DFT results

RPBE predicts that a (010) slab of TiTaSi4 (space group P21/m) (5.3 Å slab) (remark: doubtful: it includes the strain energy of another functional's geometry) has a surface energy of 1.36 J/m². DFT (PBEsol) predicts that a (110) slab of dicesium telluride (Cs2Te) (space group Pnma) (9.7 Å slab) has a surface energy of 0.17 J/m².